Calculated properties

cubic In4As3P in P-43m, Pd_{i} defect | r2SCAN+rVV10 | interstitial palladium binding energy: -0.77 eV | excess volume of the cell with one added Pd atom over the pristine cell: 10.2 Å³ | difference in total cell magnetic moment (with minus without one interstitial Pd atom): 0.00 μB
monoclinic Pd5B in P21/c, Pd_{i} defect | r²SCAN (remark: with the framework broken) | interstitial palladium binding energy: -3.01 eV
β-digallium triselenide in Cc, Pd_{i} defect | r²SCAN (remark: with the framework broken) | interstitial palladium binding energy: -0.72 eV